1. Hg<sub>2</sub>Zn<sub>3</sub>S<sub>4</sub>Te (R3m, No. 160): r2SCAN formation energy -0.56 eV per atom
2. KBe<sub>4</sub>As<sub>3</sub> (P4/mmm, No. 123): r2SCAN formation energy -0.36 eV per atom